Computed values

- MnBi2Te4 (space group P-1), Sn substituting for Bi (6-fold site), 1 in 8: PBEsol (remark: not the ground state) net spin moment of the cell 19 μB, largest spin moment on one atom 4.150 μB
- trigonal FeMnGe (space group P31m): LDA density of states within about 0.4 eV of the Fermi level 0.916 states/eV per atom, spin polarisation near the Fermi level -10.44 %, largest spin moment on one atom 2.852 μB
- Sc4Ir2Rh (space group R-3m), (0001) surface, 21.9 Å film: r2SCAN work function 2.8 eV
- Si4CGe3 (space group P3m1), (11-20) surface, 7.4 Å film: HSE06 ionization energy 5.2 eV
- NiAl2O4 (space group I41/amd), Cr substituting for Al, 1 in 8: PBEsol density of states within about 0.4 eV of the Fermi level 0.535 states/eV per atom, spin polarisation near the Fermi level -60.86 %
- tetragonal SnGaIr$_{2}$Ba(100) slab (space group P4/nmm), 6.6 Å film: PBEsol surface energy 1.1 J/m2
- NbRhPt3 (space group Cmcm): PBEsol volume 15 Å³/atom
- orthorhombic Ca$_{2}$CdSbBi(100) slab (space group Cmc2$_{1}$), 9.3 Å film: HISS electron affinity 3.4 eV